DFT results

Calculations on ordered Hf0.5Ti0.5Ru2Ge [R-3m] with r2SCAN yield an optical dielectric constant calculated with r2SCAN of 30.47.